First-principles data

rhombohedral Sc3AlHf3O12 (#146) by DFT (PBE) -> calculated least direct gap 4.09 eV